We ran r2SCAN ΔSCF on r2SCAN+rVV10 geometries on an N atom (in C6H17N2OZr; bonded to 2 C and Zr) of the adsorbed product of the step O-Zr(NEtMe)3* + H2O → O-Zr(NEtMe)2(OH)* + HNEtMe (earlier: Zr(NEtMe)4 binds at O-H and loses NEtMe as HNEtMe) on monoclinic ZrO2(-111) hydroxylated to 4.5 bridged OH groups/nm² (adsorbed at a surface density of 0.75 × 10¹⁴ per cm²) (remark: not checked against measurements; the product may have lower forms) and found that its N 1s core-level shift with respect to N bound to 2 C and Zr in gaseous Zr(NEtMe)4 is -0.31 eV, its initial-state part of the N 1s shift (relative to N bonded to 2 C and Zr in gaseous Zr(NEtMe)4) is 0.45 eV and its final-state (screening) part of the N 1s shift (relative to N bonded to 2 C and Zr in gaseous Zr(NEtMe)4) is -0.76 eV.
We ran scalar-relativistic LDA on an isolated pair of neutral P and Pd atoms (lowest electronic state found, spin-unrestricted) (remark: unlike r2SCAN's) and found that its twice the total spin projection (2S_z) at 0.25 Å is 3, its twice the total spin projection (2S_z) at 1.3 Å is 1, its twice the total spin projection (2S_z) at 1.4 Å is 1, its twice the total spin projection (2S_z) at 1.5 Å is 1, its twice the total spin projection (2S_z) at 1.6 Å is 1 and its twice the total spin projection (2S_z) at 1.8 Å is 1.